non-crystalline In–Ga–Zn oxide with [In]:[Ga]:[Zn] = 2:1:3, O atom (bonded to 3 In and 1 Zn; 3.75 Å from the defect) at an O vacancy holding two H (charge +2; as one H on metal and a hydroxyl; the missing O was bonded to 1 In and 2 Zn; nearest metals Zn at 1.9 Å, In at 2.2 Å, Zn at 2.4 Å, In at 3.1 Å and Zn at 3.6 Å) / DFT-r2SCAN (remark: such values missed their lab check; a learned potential made the glass) / quadrupole coupling C_Q of ¹⁷O -2.04 MHz / field-gradient asymmetry η 0.64
interstitial O at the (211) twin boundary in θ-CuAl2, 1.36 solute atoms per nm² / LAK + Landauer transport (remark: the same calculation in r2SCAN missed its lab check on pure metals' clean boundaries; may include another fault beside the boundary; may not be converged) / specific resistance added to the clean boundary's 0.049 fΩ m² / specific resistance 0.997 fΩ m² / mean electron reflection probability 48.2 % / Landauer conductance per area 0.4833 ×10¹⁵ S/m²
amorphous In-Ga-Zn oxide (In:Ga:Zn = 1:2:1), O atom (bonded to 1 In and 2 Ga; 3.26 Å from the defect) at an O vacancy (charge 0; the missing O was bonded to 1 In, 2 Ga and 1 Zn; nearest metals Ga at 1.6 Å, In at 1.6 Å, Zn at 1.9 Å, Ga at 3.2 Å and Ga at 3.2 Å) / DFT-r2SCAN (remark: not checked against measurements; a learned potential made the glass; includes a lasting rearrangement of the glass; with the core hole its sign may differ) / initial-state O 1s binding-energy shift (relative to its element's mean in the defect-free film) 0.36 eV / initial-state O 1s binding-energy shift (relative to the same atom without the defect) 0.03 eV
amorphous InGaZn4O7 capped with amorphous HfO2, model's only O atom bonded to one Ga, one Hf and one Zn in the amorphous InGaZn4O7 in a stack / PBEsol on HSE06 geometries (remark: atoms' shifts narrowly missed their lab check; one small model of the interface) / initial-state O 1s binding-energy shift (relative to the mean line inside the amorphous InGaZn4O7) -0.30 eV
one In atom on free-standing monolayer 1H-WSe2 with a vacancy of one W and three of its Se neighbours (cut from the upper face) / rev-vdW-DF2 on r²SCAN+rVV10 geometries (remark: not checked against measurements; leaving the opening costs more) / barrier to pass through the sheet from where it lands (from above) 0.59 eV / barrier to pass through the sheet from where it lands (from below) 0.54 eV / barrier to pass through the sheet from its deepest site 0.52 eV
clean tungsten (110) surface, reaction Hf(NMe2)4 → Hf(NMe2)3* + NMe2* (Hf(NMe2)4 = tetrakis(dimethylamido)hafnium) at a full inhibitor layer of butanal (bound by butanal → C4H7O* + ½ H2; 4.0 per nm²), 1.48 nm² cell / r²SCAN+rVV10 (remark: the inhibitors move aside, over an unknown barrier) / reacting Hf-N distance at the transition state 2.86 Å / reacting N-W distance at the transition state 3.14 Å
third intermediate in the aqueous cleavage of the Si-N bond of Si(OSiH3)(NH2)2-NHSiH3 (a cluster model of silicon oxynitride) by H3PO4, 3 further explicit waters, etchant at 1 mol/L, associative path; at this point: adduct / B3LYP-D4/C-PCM / Si-N distance (bond to the leaving group) 1.759 Å
amorphous InGaZnO4 with a low mass density of 5.24 g cm⁻³, O atom (bonded to 1 In, 1 Ga and 1 Zn; to 1 In, 1 Ga and 2 Zn without the defect; 3.31 Å from the defect) at interstitial H (charge +1; as a hydroxyl; nearest metals In at 2.4 Å, In at 2.6 Å, Ga at 2.9 Å, Ga at 3.0 Å and Zn at 3.2 Å) / DFT-r2SCAN (remark: not checked against measurements; a learned potential made the glass; without the cell's charged background, about 0.2 eV higher per unit of positive charge; with the core hole its sign may differ) / initial-state O 1s binding-energy shift (relative to its element's mean in the defect-free film) -0.25 eV / initial-state O 1s binding-energy shift (relative to the same atom without the defect) -0.10 eV
dissociative attachment of a free electron to C2H5I (gas phase, products C2H5⁻ and I), parent molecule: iodoethane / ωB97M-V//ωB97X-D3(BJ) (remark: not checked against measurements) / thermochemical threshold energy at 0 K 2.52 eV
aqueous reaction H3PO4 + H8O7Si5 (SMILES O[Si]12O[SiH2]O[SiH](O[SiH2]O1)O[SiH2]O2) → H11O11PSi5 (SMILES O=P(O)(O)O[Si]1(O)O[SiH2]O[SiH](O[SiH2]O)O[SiH2]O1), undissociated molecules at 1 mol/L in pure water, no explicit solvent / LC-ωPBE-D3(BJ)/SMD//B3LYP-D4 (remark: checked against only a few measurements) / Gibbs energy of reaction at 25 °C 14.3 kJ/mol
cubic BN, hydrogen atom occupying a nitrogen lattice site, charge -2, H relaxed off the site, like an interstitial beside a vacancy, no free-carrier scattering, 1e20 defects/cm³ / r²SCAN + T-matrix and Boltzmann transport (remark: this method missed its lab check on dopants that give free carriers; the defect's scattering is probably a little low) / lattice thermal conductivity at 300 K (free paths limited by boundaries to 20 nm) 53.0 W/(m K) / lattice thermal conductivity at 300 K (free paths limited by boundaries to 100 nm) 121 W/(m K) / lattice thermal conductivity at 300 K (free paths limited by boundaries to 1000 nm) 218 W/(m K)
interstitial N at the asymmetric 52.2° grain boundary (3 -4 0)/(2 -11 10) (Σ75) in fcc Cu, site ranked 30 of 90 from the most stable by a learned potential, 1.04 solute atoms per nm² / DFT-r2SCAN (remark: not checked against measurements) / segregation energy from its most stable site in bulk Cu (negative if bound) -0.53 eV
a-In2O3, O atom (of a hydroxyl; neighbours In at 2.27 Å (which has 4 O), In at 2.32 Å (5 O), In at 2.34 Å (5 O); H at 0.993 Å; 0.99 Å from the defect) at interstitial H (charge -1; as a hydroxyl; nearest metals In at 2.6 Å, In at 2.7 Å, In at 2.8 Å, In at 2.8 Å and In at 3.1 Å) / DFT-r2SCAN (remark: not checked against measurements; a learned potential made the glass; it may ionize in a larger cell; metals trap two of the electrons, and in HSE06 such forms are almost never as stable as charge +1; includes a lasting rearrangement of the glass; without the cell's charged background, about 0.2 eV higher per unit of positive charge; with the core hole its sign may differ) / initial-state O 1s binding-energy shift (relative to its element's mean in the defect-free film) 0.90 eV / initial-state O 1s binding-energy shift (relative to the same atom without the defect) 0.68 eV
(101)-oriented α-cristobalite SiO2 with a single-silanol surface concentration of 4.9 × 10¹⁴ cm⁻², C atom (in C6H17HfN2O2; bonded to 3 H and C; one of 2 alike) of the adsorbed product of the step O-Hf(NEtMe)3* + H2O2 → O-Hf(NEtMe)2(OOH)* + HNEtMe (earlier: Hf(NEtMe)4 binds at O-H and loses NEtMe as HNEtMe), coverage 0.61 per nm² / HSE06 ΔSCF on r²SCAN+rVV10 geometries (remark: its lab check passed, but had no case like this; the product may have lower forms) / core-level C 1s binding energy (from the vacuum level of the adsorbate-free surface, calibrated to one measured line) 289.75 eV
titanium tantalum nitride TiTaN2 in I4_1/amd, tungsten atom occupying a tantalum lattice site, an ordered alloy / PBEsol on r²SCAN geometries (remark: not checked against measurements) / solution energy (against bulk W and bulk Ta) 2.35 eV
free pair of neutral iodine and hafnium atoms, lowest electronic state found, relative to the separate atoms / scalar-relativistic LDA (remark: not checked against measurements) / interaction energy (0.4 Å apart) 8272.7 eV / interaction energy (0.45 Å apart) 5695.3 eV / interaction energy (0.5 Å apart) 4049.7 eV / interaction energy (0.6 Å apart) 2199.5 eV / interaction energy (0.7 Å apart) 1253.2 eV / interaction energy (0.8 Å apart) 738.4 eV